Simulation summary

DFT (LDA) predicts that neutral fluorine in an interstitial position (F_i) in WMoS2Se2 [P-6m2, #187] (24 atoms per supercell, pure elements as reference) (remark: doubtful: it includes the strain energy of another functional's geometry) has a formation energy E_f of 0.12 eV. DFT-r2SCAN gives a neutral Cu vacancy in Cu [Fm-3m] (27-atom cell, from the pure elements) a formation energy E_f of 1.04 eV. Experimentally, Cu (Fm-3m) has a vacancy formation energy of 1.28 eV (best value from quenching and positron annihilation). DFT-PBEsol predicts that a neutral oxygen vacancy defect (Vac_O) (site 1 of 4) in MgZn2O3 [R3, #146] (24 atoms per supercell, pure elements as reference) has a formation energy E_f of 4.33 eV. rev-vdW-DF2 predicts that a substitutional arsenic impurity at the germanium site (As_Ge) in A15 Nb3Ge [Pm-3n, #223] (1 out of 8) (remark: doubtful: it includes the strain energy of another functional's geometry) has a substitution energy of -0.43 eV. DFT-PBE gives the (11-20) ZrMoN2 surface [P-6m2, #187] (6.0 Å thick layer) an electronic DOS in a window of about ±0.2 eV centered on the Fermi energy of 0.898 states/eV per atom. HSE06@PBE predicts that Zr2GeSi3N8 [Pm] has a calculated energy band gap of 3.46 eV. PBE+D3(BJ) predicts that a nanosheet of MoSSe [P-3m1, #164] (layer number N = 1) has an energy of cleavage of 0.50 J m-2. DFT-r2SCAN predicts that a neutral Al vacancy in Nb6AlSiC4 [P-6m2] (48-atom cell, from the pure elements) has a formation energy E_f of 2.89 eV. DFT-PBE gives a neutral nitrogen vacancy defect (Vac_N) (next to 2 Al and 4 Sc) in Sc4AlN5 [C2/m, #12] (periodic cell with 30 atoms) a calculated largest gap near E_F of 0.543 eV and a calculated energy of the lowest unoccupied state relative to the highest occupied state of 0.000 eV. DFT-r2SCAN predicts that the (100) SnGeO4 surface [I-4m2, #119] (5.9 Å thick layer) has an electron affinity (EA) of 4.83 eV. HSE06@PBE gives the (110) chalcopyrite AgGaS2 surface [I-42d, #122] (6.0 Å thick layer) an electron affinity (EA) of 4.08 eV. HSE06@PBE gives the (0001) alpha-quartz SiO2 surface [P3_121, #152] (9.2 Å thick layer) a calculated energy band gap of 5.50 eV. Experiment gives bulk SiO2 (quartz, P3121) a band gap of 9.0 eV (approximate).